First-principles data

Ge(110) surface with each topmost Ge atom bonded to one H atom, etch step (*Ge)(*GeH)2Ge(OH) + HF(g) → (*GeH)2GeF(OH) + *GeH (HF breaking the Ge-Ge back bond), 1.36 nm² cell
functional: r²SCAN+rVV10
Ge-F distance at the transition state (a bond that the reaction forms): 2.22 Å
Ge-H distance at the transition state (a bond that the reaction forms): 2.08 Å
fluorine–hydrogen separation in the transition state for the bond that breaks: 1.00 Å
TS bond distance of the Ge–Ge bond cleaved in the reaction: 3.29 Å